Simulation summary

Task: estimate the DD-PBE0 on HSE06 geometries result for B incorporated on the Al sublattice neighboring S incorporated on the N sublattice in aluminum nitride (AlN) (charge 0, spin 1/2, about Cs symmetry, nucleus: Al with 4 N at 1.86 to 1.90 Å, 4.81 Å from the atom with the most spin, mean of 2 alike) (remark: this charge is never the stable one; the isotropic part lacks core polarization).
Answer: ²⁷Al Fermi contact coupling A_iso 20.3 MHz and axial part b of the aluminum-27 hyperfine interaction (A∥ = A_iso + 2b) 0.83 MHz